Crystal & Symmetry & System & Theory & Remark & Result \\
\hline
SrCaO2 & R-3m & - & DFT-PBEsol & - & computed minimum direct band gap 3.538 eV \\
SiSn & P63/mmc & - & SevenNet-l3i5 (machine-learned potential) & - & enthalpy of formation 0.43 eV per atom \\
MgSn2Cd2S5 & Imm2 & +1.6% equibiaxial strain in (010) & PET-OMat-S (machine-learned potential) & - & energy difference ΔE with respect to the unstrained lattice 4.220 meV atom⁻¹; mean in-plane stress (negative in compression) 1.845 GPa \\
ZrTi3NbN5 & I4mm & +3% biaxial strain in the (001) plane & DFT-PBE & - & near-Fermi-level density of states (DOS, window half-width ≈ 0.2 eV) 0.480 states/eV per atom; energy difference ΔE with respect to the unstrained lattice 33.12 meV atom⁻¹; mean in-plane stress (negative in compression) 15.70 GPa \\
CoNiGeSi & Pmm2 & +1.2% equibiaxial strain in (010) & PET-OMat-S (machine-learned potential) & doubtful: it relaxed to a cell whose proportions differ from the given one's by over 8% & volume 12.3 A^3/atom \\
GeSi3 & P3m1 & -1.5% equibiaxial strain in (0001) & GW (G₀W₀@PBE) & - & computed minimum direct band gap 1.458 eV \\
In4Te2SeS & P3m1 & -0.5% strain applied along the [11-20] axis & PBE+D3(BJ) & - & volume 31.0 A^3/atom \\
Ni2HfMnO6 & R3 & lattice parameters set to Ni2HfTiO6 values & DFT-PBE & - & near-Fermi-level density of states (DOS, window half-width ≈ 0.2 eV) 1.056 states/eV per atom; largest local magnetic moment (spin contribution) 0.000 μB \\
In3NAsSb & P3m1 & - & DFT-PBE & - & near-Fermi-level density of states (DOS, window half-width ≈ 0.4 eV) 0.149 states/eV per atom \\
TiSiC2 & R3m & - & DFT-PBEsol & - & elastic stiffness coefficient c33 372.2 GPa; elastic stiffness coefficient c44 23.70 GPa; Poisson's ratio (Hill) 0.348 \\
HgMgS2 & P3m1 & +1% uniaxial strain along [0001] & DFT-PBE & - & volume 25.1 A^3/atom \\
antiperovskite Ca3PbO & - & - & WC & doubtful & polycrystalline longitudinal elastic wave velocity v_l 4.758 km/s; polycrystalline transverse sound velocity 2.932 km/s; θ_D from the mean sound velocity 342.7 K \\